DFT results

compound	space group	functional	net magnetization [μ_B/atom]
aluminum americium oxide AlAm₃O₆	Cmc2₁	r²SCAN	1.80
C₁₀H₁₂Cl₄MnN₂	P1̄	r²SCAN+rVV10	0.17